Calculated properties

r2SCAN gives rhombohedral Y<sub>2</sub>FeAl<sub>3</sub> [R-3m] a d ln M/d ln V of 0.73 and a bulk modulus under hydrostatic loading of 82.8 GPa. r2SCAN gives orthorhombic MnAu<sub>2</sub>Zn<sub>3</sub> [Cmmm] a d ln M/d ln V of 0.44 and a bulk modulus under hydrostatic loading of 120 GPa. r2SCAN predicts that tetragonal Ti<sub>5</sub>MoPt<sub>2</sub> [I4/mmm] has a d ln M/d ln V of 2.30 and a bulk modulus under hydrostatic loading of 171 GPa. r2SCAN predicts that tetragonal FeIr<sub>4</sub>Ga<sub>3</sub> [P4/mmm] has a d ln M/d ln V of 0.71 and a bulk modulus under hydrostatic loading of 249 GPa. r2SCAN gives monoclinic Sr<sub>8</sub>PtP<sub>2</sub> [C2/m] a d ln M/d ln V of 0.84 and a bulk modulus under hydrostatic loading of 24.5 GPa. r2SCAN gives tetragonal Hf<sub>4</sub>CoNi [I422] a d ln M/d ln V of 6.85 and a bulk modulus under hydrostatic loading of 121 GPa. r2SCAN predicts that rhombohedral NaCeS<sub>2</sub> [R-3m] has a d ln M/d ln V of 0.06 and a bulk modulus under hydrostatic loading of 40.5 GPa. r2SCAN predicts that tetragonal CaCoNiP<sub>2</sub> [I-4m2] has a d ln M/d ln V of 0.97 and a bulk modulus under hydrostatic loading of 121 GPa. r2SCAN gives Sc3MnC3 [Cmcm, orthorhombic] a d ln M/d ln V of 5.57 and a bulk modulus under hydrostatic loading of 130 GPa. r2SCAN gives tetragonal Zr<sub>6</sub>TiIn [P4/mmm] a d ln M/d ln V of 5.17 and a bulk modulus under hydrostatic loading of 96.0 GPa. r2SCAN predicts that PrFe4B4 [P42/n] (remark: 4f moments left out) has a d ln M/d ln V of 2.35 and a bulk modulus under hydrostatic loading of 156 GPa. r2SCAN gives orthorhombic CuMnHfS<sub>4</sub> [Imma] a d ln M/d ln V of 0.47 and a bulk modulus under hydrostatic loading of 80.9 GPa. r2SCAN gives tetragonal VNi<sub>4</sub>Pt<sub>3</sub> [I4/mmm] a d ln M/d ln V of 8.96 and a bulk modulus under hydrostatic loading of 224 GPa. r2SCAN gives orthorhombic Ti<sub>3</sub>Nb<sub>3</sub>Sb<sub>2</sub> [Pmm2] a d ln M/d ln V of 7.91 and a bulk modulus under hydrostatic loading of 147 GPa. r2SCAN gives tetragonal FeRh<sub>6</sub>Pt [P4/mmm] a d ln M/d ln V of 0.50 and a bulk modulus under hydrostatic loading of 261 GPa. r2SCAN gives rhombohedral Cr<sub>2</sub>RuN [R3m] a d ln M/d ln V of 2.14 and a bulk modulus under hydrostatic loading of 213 GPa. r2SCAN gives tetragonal Sr<sub>2</sub>CaGe<sub>2</sub> [P4/mbm] a d ln M/d ln V of 0.16 and a bulk modulus under hydrostatic loading of 37.4 GPa. r2SCAN predicts that tetragonal Fe<sub>5</sub>ZnGa<sub>2</sub> [I4/mmm] has a d ln M/d ln V of 0.78 and a bulk modulus under hydrostatic loading of 143 GPa. r2SCAN gives tetragonal CePt<sub>2</sub>Si<sub>2</sub> [P4/nmm] a d ln M/d ln V of 1.26 and a bulk modulus under hydrostatic loading of 151 GPa. r2SCAN gives FeRuSb4 [P2/m] a d ln M/d ln V of 5.35 and a bulk modulus under hydrostatic loading of 86.8 GPa. r2SCAN gives tetragonal EuBi<sub>2</sub>O<sub>4</sub>I [P4/mmm] a d ln M/d ln V of 0.06 and a bulk modulus under hydrostatic loading of 63.3 GPa. r2SCAN predicts that tetragonal Ti<sub>2</sub>RhPt [P4/mmm] has a d ln M/d ln V of 1.11 and a bulk modulus under hydrostatic loading of 207 GPa. r2SCAN gives cubic ordered W<sub>0.5</sub>Mo<sub>0.5</sub>Mn<sub>2</sub> [F-43m] a d ln M/d ln V of 1.97 and a bulk modulus under hydrostatic loading of 131 GPa. r2SCAN gives V2CoNi [P4/mmm] a d ln M/d ln V of 3.85 and a bulk modulus under hydrostatic loading of 211 GPa.